First-principles data

Crystal  Space group  Functional  Volume [A^3/atom]
orthorhombic Si₅CGe₄  Imm2  DFT-PBEsol  18.5